DFT results

a C vacancy near the interface of SiO2 on 4H-SiC(11-20), 0.7 Å into the 4H-SiC from interface 1, at a site bonded to 4 Si / HSE06 (remark: one site in one model; shallow levels aren't counted; the defect moves or rebonds away from this site; includes a wider rearrangement of the stack) / thermodynamically stable charge state with EF at the 4H-SiC valence band maximum: 2 e / equilibrium defect charge with EF aligned to the bottom of the conduction band of 4H-SiC: -2 e